When AlB2-type tantalum diboride (11-20) in P6/mmm, #191 (film 4.6 angstroms in thickness) is calculated with DFT-r2SCAN, the near-Fermi-level density of states (DOS, window half-width ≈ 0.2 eV) is 0.331 states/eV per atom.